Computed values

r2SCAN meta-GGA run on Cu₄Au₃Ga₂ [C2/m] finished: number of 4p electrons per gallium atom in filled states = 2.7, band center ε_4p − EF of occupied Ga states = -4.34 eV
r2SCAN meta-GGA run on Y₆C₂OS₃ [C2/m] finished: number of 3p electrons per sulfur atom in filled states = 4.7, band center ε_3p − EF of occupied S states = -4.98 eV
r2SCAN meta-GGA run on Sr₃Au₄In₂Ga₂ [P-3m1] finished: number of 4s electrons per gallium atom in filled states = 1.6, band center ε_4s − EF of occupied Ga states = -6.09 eV, number of 4p electrons per gallium atom in filled states = 2.7, band center ε_4p − EF of occupied Ga states = -2.03 eV
r2SCAN+U run on NpO(SO₄) [C2/c] finished: number of 6d electrons per neptunium atom in filled states = 1.3, mean energy of the filled neptunium 6d states measured from the valence band edge = -4.51 eV, number of 5f electrons per neptunium atom in filled states = 3.8, mean energy of the filled neptunium 5f states measured from the valence band edge = -0.91 eV, number of 3p electrons per sulfur atom in filled states = 1.2, mean energy of the filled sulfur 3p states measured from the valence band edge = -7.75 eV
r2SCAN meta-GGA run on NaGd₂OsO₆ [P2₁/c] finished: number of 2p electrons per oxygen atom in filled states = 4.9, mean energy of the filled oxygen 2p states measured from the valence band edge = -3.47 eV
r2SCAN meta-GGA run on Zn2(OH)3Cl [Pnma] finished: number of 3d electrons per zinc atom in filled states = 10, mean energy of the filled zinc 3d states measured from the valence band edge = -4.36 eV, number of 2p electrons per oxygen atom in filled states = 5.2, mean energy of the filled oxygen 2p states measured from the valence band edge = -3.54 eV, number of 1s electrons per hydrogen atom in filled states = 0.3, mean energy of the filled hydrogen 1s states measured from the valence band edge = -6.13 eV
r2SCAN meta-GGA run on Y₂Au₃Al₄Si [P-4m2] finished: number of 3p electrons per silicon atom in filled states = 3.0, band center ε_3p − EF of occupied Si states = -4.09 eV
r2SCAN+rVV10 run on C14H13N3O [P21] finished: number of 2p electrons per nitrogen atom in filled states = 3.1, mean energy of the filled nitrogen 2p states measured from the valence band edge = -4.71 eV
r2SCAN meta-GGA run on BaLaGe [P4/nmm] finished: number of 5p electrons per barium atom in filled states = 5.9, band center ε_5p − EF of occupied Ba states = -14.20 eV, number of 5d electrons per lanthanum atom in filled states = 2.3, band center ε_5d − EF of occupied La states = -1.49 eV, number of 4f electrons per lanthanum atom in filled states = 0.2, band center ε_4f − EF of occupied La states = -0.89 eV
r2SCAN meta-GGA run on Co₂NiPt [I-4m2] finished: number of 3d electrons per cobalt atom in filled states = 7.7, band center ε_3d − EF of occupied Co states = -2.85 eV, number of 3d electrons per nickel atom in filled states = 8.8, band center ε_3d − EF of occupied Ni states = -2.20 eV, number of 5d electrons per platinum atom in filled states = 9.0, band center ε_5d − EF of occupied Pt states = -4.17 eV
r2SCAN+rVV10 run on Ba3GeI2 [Fddd] finished: number of 5p electrons per barium atom in filled states = 6.0, mean energy of the filled barium 5p states measured from the valence band edge = -14.03 eV, number of 4s electrons per germanium atom in filled states = 1.7, mean energy of the filled germanium 4s states measured from the valence band edge = -6.67 eV, number of 4p electrons per germanium atom in filled states = 4.5, mean energy of the filled germanium 4p states measured from the valence band edge = -0.44 eV
r2SCAN meta-GGA run on Zn₃MnS₄ [P3m1] finished: number of 3d electrons per zinc atom in filled states = 10, mean energy of the filled zinc 3d states measured from the valence band edge = -6.40 eV, number of 3d electrons per manganese atom in filled states = 5.3, mean energy of the filled manganese 3d states measured from the valence band edge = -2.27 eV, number of 3p electrons per sulfur atom in filled states = 5.2, mean energy of the filled sulfur 3p states measured from the valence band edge = -2.86 eV
r2SCAN+rVV10 run on C₁₁H₁₀N₄ [P-1] finished: number of 2p electrons per carbon atom in filled states = 2.7, mean energy of the filled carbon 2p states measured from the valence band edge = -5.12 eV, number of 1s electrons per hydrogen atom in filled states = 0.7, mean energy of the filled hydrogen 1s states measured from the valence band edge = -6.18 eV, number of 2p electrons per nitrogen atom in filled states = 3.2, mean energy of the filled nitrogen 2p states measured from the valence band edge = -5.16 eV
r2SCAN meta-GGA run on Ca2AgIn5 [Cmcm] finished: number of 4d electrons per silver atom in filled states = 9.8, band center ε_4d − EF of occupied Ag states = -5.10 eV, number of 5s electrons per indium atom in filled states = 1.2, band center ε_5s − EF of occupied In states = -5.62 eV, number of 5p electrons per indium atom in filled states = 2.4, band center ε_5p − EF of occupied In states = -2.93 eV
r2SCAN meta-GGA run on Sr3Cu2IrO9 [P-3m1] finished: number of 3d electrons per copper atom in filled states = 8.9, band center ε_3d − EF of occupied Cu states = -3.67 eV, number of 5d electrons per iridium atom in filled states = 6.0, band center ε_5d − EF of occupied Ir states = -5.29 eV, number of 2p electrons per oxygen atom in filled states = 5.1, band center ε_2p − EF of occupied O states = -2.79 eV
r2SCAN+U run on Cr₂Te₄O₁₁ [P2₁/c] finished: number of 2p electrons per oxygen atom in filled states = 5.0, mean energy of the filled oxygen 2p states measured from the valence band edge = -3.31 eV